DFT results

compound  symmetry  method  average nearest-neighbor distance at the 13-coordinate Ru site [angstrom]
ruthenium monosilicide  P2_1/c  r2SCAN  2.694